{"compound": "TaTiCo6", "space_group": "P-6m2", "method": "EAM (force field)", "C44 [GPa]": 56.16, "VRH Poisson's ratio": 0.348, "polycrystalline P-wave velocity [km/s]": 5.259, "S-wave velocity of the polycrystalline material [km/s]": 2.538, "θD^el [K]": 366.7}
{"compound": "purple plague (AuAl2)", "space_group": "Fm-3m", "method": "GGA-PBEsol", "C44 [GPa]": 52.68, "VRH Poisson's ratio": 0.339, "polycrystalline P-wave velocity [km/s]": 4.697, "S-wave velocity of the polycrystalline material [km/s]": 2.317, "θD^el [K]": 295.4, "lab value": "Debye temperature = 192 K (from 197Au recoil-free fraction, Mössbauer recoil-free fraction)"}
{"compound": "calcium cyanamide", "space_group": "R-3m", "method": "SevenNet-l3i5 (machine-learned potential)", "C44 [GPa]": 12.45, "VRH Poisson's ratio": 0.355}
{"compound": "HgZn2Te3", "space_group": "I-4m2", "method": "PET-OMat-S (machine-learned potential)", "C44 [GPa]": 26.06, "VRH Poisson's ratio": 0.296, "polycrystalline P-wave velocity [km/s]": 3.199, "S-wave velocity of the polycrystalline material [km/s]": 1.722, "θD^el [K]": 180.6}